DFT results

r2SCAN gives rutile-type MgH₂ a density ρ of 1.45 g/cc, a signed distance to the hull of all other phases (positive above) of -265 meV per atom and an atomization energy per atom of 2.39 eV atom⁻¹. As measured, it has a density of 1.45 g/cm³ and a cohesive energy of 658.3 kJ/mol, or 2.274 eV per atom (298.15 K, atomisation enthalpy at 298 K).
r²SCAN+rVV10 predicts that RuLaSi (space group P4/nmm, No. 129) has a density ρ of 6.98 g/cc, an atomization energy per atom of 6.08 eV atom⁻¹ and a total DOS at the Fermi energy of 0.731 per eV per atom.
r2SCAN gives SnHfGeO₆ (space group P312, No. 149) a density ρ of 7.68 g/cc, a signed distance to the hull of all other phases (positive above) of 90 meV per atom and an atomization energy per atom of 5.81 eV atom⁻¹.
r2SCAN gives glaserite-type V₂ScK₃O₈ a density ρ of 3.06 g/cc, a signed distance to the hull of all other phases (positive above) of -32 meV per atom and an atomization energy per atom of 5.55 eV atom⁻¹.
r²SCAN+rVV10 gives Cs₃I₂Cl (space group P3̄m1, No. 164) a density ρ of 4.42 g/cc, a signed distance to the hull of all other phases (positive above) of 38 meV per atom and an atomization energy per atom of 3.04 eV atom⁻¹.
r2SCAN gives HgSc₄Si₄ (space group Pmmn, No. 59) a density ρ of 4.92 g/cc, an atomization energy per atom of 4.66 eV atom⁻¹ and a total DOS at the Fermi energy of 0.445 per eV per atom.
r2SCAN predicts that PtRh₃Ba₂ (space group R3̄m, No. 166) has a density ρ of 10.52 g/cc, an atomization energy per atom of 4.69 eV atom⁻¹ and a total DOS at the Fermi energy of 0.781 per eV per atom.
r2SCAN gives Ba2PtGe3 (space group P6/mmm) a density ρ of 7.01 g/cc, a signed distance to the hull of all other phases (positive above) of 15 meV per atom, an atomization energy per atom of 4.38 eV atom⁻¹ and a total DOS at the Fermi energy of 0.40 per eV per atom.
r2SCAN predicts that AuPd₂Mg₃ (space group Cmmm, No. 65) has a density ρ of 8.19 g/cc, a signed distance to the hull of all other phases (positive above) of 5 meV per atom, an atomization energy per atom of 3.47 eV atom⁻¹ and a total DOS at the Fermi energy of 0.34 per eV per atom.
r2SCAN predicts that TbNi4Si (space group Cmmm) has a density ρ of 8.79 g/cc and a total DOS at the Fermi energy of 0.60 per eV per atom.
BEEF-vdW predicts that Hf2CH (space group P3m1) has a density ρ of 12.11 g/cc and a total DOS at the Fermi energy of 0.47 per eV per atom.
r2SCAN predicts that Al₈Cu₄Gd (space group I4/mmm, No. 139) has a density ρ of 5.34 g/cc, a signed distance to the hull of all other phases (positive above) of -11 meV per atom, an atomization energy per atom of 4.06 eV atom⁻¹ and a total DOS at the Fermi energy of 0.25 per eV per atom.
r²SCAN+rVV10 gives zinc-blende ZnPo a density ρ of 7.33 g/cc, a signed distance to the hull of all other phases (positive above) of -260 meV per atom and an atomization energy per atom of 2.34 eV atom⁻¹. In experiments on ZnPo (F-43m), the density is 7.2 g/cm³ (sphalerite).
r²SCAN+rVV10 gives Cd2(PO4)(OH) (space group P-1) a density ρ of 4.88 g/cc and an atomization energy per atom of 4.36 eV atom⁻¹.
r2SCAN gives AgPdBa₂ (space group Amm2, No. 38) a density ρ of 6.08 g/cc, a signed distance to the hull of all other phases (positive above) of 6 meV per atom, an atomization energy per atom of 3.18 eV atom⁻¹ and a total DOS at the Fermi energy of 0.60 per eV per atom.
r²SCAN+rVV10 gives CrB-type RhTh a density ρ of 12.16 g/cc, a signed distance to the hull of all other phases (positive above) of -149 meV per atom, an atomization energy per atom of 7.10 eV atom⁻¹ and a total DOS at the Fermi energy of 0.57 per eV per atom.